crystal  space group  case  functional  remark  result
La2AuZnSi2  P-6m2  neutral La vacancy, 24-atom cell  r²SCAN  -  mean radial shift ⟨Δr⟩ of the defect's first neighbours (negative if inward) 0.025 angstrom; max. displacement of host atoms 0.211 angstrom
hexagonal magnesium silicide  P6̄2m  neutral Si monovacancy (V(Si)) (site 1 of 2), cell size N_atoms = 54  r²SCAN  -  mean radial shift ⟨Δr⟩ of the defect's first neighbours (negative if inward) -0.031 angstrom; max. displacement of host atoms 0.157 angstrom
ScRuPtSn  I-4m2  neutral Ru-on-Sc antisite, 32-atom cell  r²SCAN  -  mean radial shift ⟨Δr⟩ of the defect's first neighbours (negative if inward) -0.051 angstrom; max. displacement of host atoms 0.110 angstrom
tetragonal BaPd₃Ga₄  P4/mmm  neutral Ga monovacancy (V(Ga)), cell size N_atoms = 32  r²SCAN  -  mean radial shift ⟨Δr⟩ of the defect's first neighbours (negative if inward) 0.003 angstrom; max. displacement of host atoms 0.149 angstrom
PbSnSTe  P-1  neutral S-on-Sn antisite, 32-atom cell  r²SCAN  -  mean radial shift ⟨Δr⟩ of the defect's first neighbours (negative if inward) 0.074 angstrom; max. displacement of host atoms 0.411 angstrom
monoclinic ordered Ge₀.₇₅Si₀.₂₅  Cm  neutral antisite Si on the Ge sublattice (Si(Ge)) (site 5 of 12), cell size N_atoms = 64  r²SCAN  -  mean radial shift ⟨Δr⟩ of the defect's first neighbours (negative if inward) -0.035 angstrom; max. displacement of host atoms 0.043 angstrom
monoclinic HfZr₂TaSe₈  P2/m  neutral Zr monovacancy (V(Zr)) (site 2 of 2), cell size N_atoms = 24  rVV10  doubtful: the cell, or its vacuum, may be too small for this result  mean radial shift ⟨Δr⟩ of the defect's first neighbours (negative if inward) 0.141 angstrom; max. displacement of host atoms 0.985 angstrom
rhombohedral Ga₆PAs₅  R3  neutral antisite P on the As sublattice (P(As)) (site 1 of 3), cell size N_atoms = 24  r²SCAN  -  mean radial shift ⟨Δr⟩ of the defect's first neighbours (negative if inward) -0.063 angstrom; max. displacement of host atoms 0.063 angstrom
RuIrCu2Al8  C222  neutral Cu vacancy (next to 8 Al and 2 Ru), 36-atom cell  r²SCAN  -  mean radial shift ⟨Δr⟩ of the defect's first neighbours (negative if inward) -0.053 angstrom; max. displacement of host atoms 0.078 angstrom
monoclinic Ta₄NbMo₂C₇  Cm  neutral C monovacancy (V(C)) (next to 1 Mo, 2 Nb and 3 Ta), cell size N_atoms = 42  r²SCAN  -  mean radial shift ⟨Δr⟩ of the defect's first neighbours (negative if inward) 0.103 angstrom; max. displacement of host atoms 0.179 angstrom
hexagonal YPt₆B₂  P6/mmm  neutral B monovacancy (V(B)), cell size N_atoms = 54  r²SCAN  -  mean radial shift ⟨Δr⟩ of the defect's first neighbours (negative if inward) -0.048 angstrom; max. displacement of host atoms 0.099 angstrom
Ba7Al10  R-3m  neutral Ba vacancy (13-fold site), 34-atom cell  r²SCAN  -  mean radial shift ⟨Δr⟩ of the defect's first neighbours (negative if inward) -0.034 angstrom; max. displacement of host atoms 0.276 angstrom
orthorhombic Pt₅Cu₆Zn  Immm  neutral antisite Cu on the Pt sublattice (Cu(Pt)) (site 2 of 3), cell size N_atoms = 36  r²SCAN  -  mean radial shift ⟨Δr⟩ of the defect's first neighbours (negative if inward) -0.031 angstrom; max. displacement of host atoms 0.067 angstrom
Tl2MnSiSe4  I-42m  neutral Tl-on-Si antisite, 32-atom cell  r²SCAN  not the ground state  mean radial shift ⟨Δr⟩ of the defect's first neighbours (negative if inward) 0.360 angstrom; max. displacement of host atoms 0.389 angstrom
UFe4Al8  C2/m  neutral Al vacancy (12-fold site), 26-atom cell  PBEsol  -  mean radial shift ⟨Δr⟩ of the defect's first neighbours (negative if inward) -0.046 angstrom; max. displacement of host atoms 0.203 angstrom
orthorhombic Zr₂IrPtSi₂  Pmn2₁  neutral antisite Zr on the Ir sublattice (Zr(Ir)), cell size N_atoms = 24  r²SCAN  doubtful: the result may have an error that comes from the set-up or the analysis  mean radial shift ⟨Δr⟩ of the defect's first neighbours (negative if inward) 0.133 angstrom